DFT results

[r2SCAN meta-GGA] BiCaO6SbTi [#146] (remark: doubtful: the cell and its end members may not have kept one structure): excess enthalpy over a mechanical mixture of R3 CaBi2TiO6 and R3 CaSb2TiO6 = 34.17 meV atom⁻¹